Task: estimate the HSE06 hybrid DFT result for Ga at the Sn position in rutile SnO$_2$ [P4$_2$/mnm] (charge +1, spin 1, about C2v symmetry, nucleus: Sn with 6 O at 2.06 to 2.07 Å, 4.68 Å from the atom with the most spin, mean of 2 alike) (remark: the isotropic part lacks core polarization).
Answer: A(¹¹⁹Sn) principal value (smallest in magnitude) 6.21 MHz, ¹¹⁹Sn HFC tensor principal value (second largest in magnitude) 6.31 MHz and tin-119 hyperfine tensor eigenvalue with the largest absolute value 6.70 MHz